Computed values

hydrogenated amorphous silicon carbonitride (SiCN:H) with 39% H (modelled as Si36N22C28H54), reaction Si-CH3 + H2S → Si-SH + CH4 of one molecule with one Si-CH3 bond, lowest found in a search over such bonds | r2SCAN+rVV10 (remark: barely checked against measurements; the glass is a bond-switching model; probably about 0.2 eV too low, to judge by coupled cluster on molecules; a higher saddle may lie on the way) | transition-state energy (relative to the free gas and the empty glass): 1.30 eV
the gas-phase dissociative electron attachment e⁻ + SiF2Br2 → SiFBr2⁻ + F | r2SCAN-D4//ωB97X-D3(BJ) (remark: not checked against measurements) | thermochemical threshold energy at 0 K: 3.69 eV
melt-quenched amorphous InGaZnO4 (quench rate 270 K/ps), O atom (bonded to 2 Ga and 1 Zn; 3.44 Å from the defect) at an O vacancy holding two H (charge +2; as one H on metal and a hydroxyl; the missing O was bonded to 2 In, 1 Ga and 1 Zn; nearest metals Ga at 1.7 Å, Zn at 2.2 Å, In at 2.3 Å, In at 2.3 Å and In at 3.7 Å) | r2SCAN meta-GGA (remark: such values missed their lab check; a learned potential made the glass) | quadrupole coupling C_Q of ¹⁷O: 5.32 MHz | field-gradient asymmetry η: 0.18
gallium zinc oxide (amorphous, 1 Ga per 1 Zn), O atom (bonded to 2 Ga and 2 Zn at 1.90 to 2.35 Å), quenched sample no. 1, free of defects | LAK on r2SCAN geometries (remark: such values missed their lab check; a learned potential made the glass) | quadrupole coupling C_Q of ¹⁷O: -3.70 MHz
the gas-phase dissociation Sn(iPr)(NMe2) → Sn(iPr) + NMe2 | r2SCAN-D4//ωB97X-D3(BJ) (remark: not checked against measurements) | bond dissociation energy at 0 K: 2.57 eV
amorphous In-Zn oxide (In:Zn = 1:2), O atom (bonded to 4 In at 2.17 to 2.37 Å), defect-free, quenched sample 2 | r2SCAN with semicore states (remark: such values missed their lab check; a learned potential made the glass) | quadrupole coupling C_Q of ¹⁷O: 4.51 MHz
BeO (P6_3mc), IDB* inversion domain boundary on (10-10) | r2SCAN meta-GGA | expansion normal to the fault: 0.022 Å
amorphous ZrO2 network, one Kr atom, lowest-energy site in one cell, centered 2.26 Å from the nearest atom of the pristine glass, shortest contact Kr–O 2.53 Å | r2SCAN+rVV10 (remark: not checked against measurements; a learned potential made the glass; bonds of the glass change) | solution energy (from the free gas, negative if bound): 1.94 eV | zero-point correction to the solution energy: 0.03 eV
P/h-BN (one atom on a free-standing monolayer with a single N vacancy), permeation TS, relaxed defect asymmetric about the sheet plane, one side designated upper | r2SCAN+rVV10 | height above the sheet's mid-plane: -0.03 Å | Bader charge of P: -1.70 e | magnetic moment in the PAW sphere of P: 0.00 μB | shortest distance from the guest P to the sheet's B: 1.73 Å | largest displacement of an atom of the sheet: 1.00 Å | deformation energy of the sheet: 3.35 eV
alpha-cristobalite SiO2 (101) surface carrying 4.9 × 10¹⁴ single silanols/cm², band of the bend of CH bonded to two C and Ru (mixed with the C-C stretch of CH bonded to two C and Ru; umbrella of CH3 bonded to C; the highest in wavenumber of 5 such; 2 modes per cell) at the reacting site after the step O-H* + Ru(EtCp)(dmpd) → O-Ru(EtCp)* + Hdmpd (dmpd = 2,4-dimethylpentadienyl), lateral cell size 1.6 nm² | DFT (PBEsol) (remark: such values missed their lab check in r2SCAN+rVV10; the product may have lower forms) | harmonic wavenumber (intensity-weighted mean): 1369 cm-1
amorphous In-Ga-Zn oxide (In:Ga:Zn = 2:1:1), O atom (bonded to 2 In and 1 Ga; 3.74 Å from the defect) at interstitial H (charge +1; as a hydroxyl; nearest metals Zn at 2.5 Å, In at 2.5 Å, In at 2.6 Å, Ga at 2.7 Å and In at 3.1 Å) | LAK on r2SCAN geometries (remark: such values missed their lab check; a learned potential made the glass) | quadrupole coupling C_Q of ¹⁷O: 5.10 MHz
gaseous Ru(tBu-dad)⁻, anion of: (1,4-di-tert-butyl-1,4-diazabutadiene)ruthenium | ωB97M-V//ωB97X-D3(BJ) | ground-state spin multiplicity: 2
breakdown of CCCCC already adsorbed on iridium (211) into CCC* and C2* | RPBE//rev-vdW-DF2 (remark: not checked against measurements) | reaction energy (each species adsorbed separately): -0.37 eV
hydroxylated anatase TiO2(001) surface (4.7 terminal OH/nm²), C atom (bonded to 3 H and N; one of 2 alike) of intact adsorbed SiMe3(NMe2), adsorbed at a surface density of 0.78 × 10¹⁴ per cm² | HSE06 ΔSCF on r2SCAN+rVV10 geometries (remark: not checked against measurements; the real surface's full reconstruction is left out; at best metastable, as a reacted form is lower) | core-level C 1s binding-energy shift (relative to C bonded to 3 H and N in gaseous SiMe3(NMe2)): -0.54 eV
MoH2 adsorbed on the Mo(110) surface | rev-vdW-DF2 | shortest bond from adsorbate Mo to surface Mo: 2.42 Å | shortest bond from adsorbate H to surface Mo: 1.88 Å | Mo-H bond length within the adsorbate: 1.90 Å
CoCp(CO)2 adsorbed on AlN(0001), with NH2 on three in four of the top Al atoms and NH3 on the rest, intact molecule, surface coverage 1.00 nm^-2 | r2SCAN+rVV10 (remark: the slab has an unscreened polarization field) | shortest nonbonded distance from adsorbate H to surface N: 2.50 Å | largest change in Co-C bond length on adsorption: 0.044 Å | largest change in C-C bond length on adsorption: 0.035 Å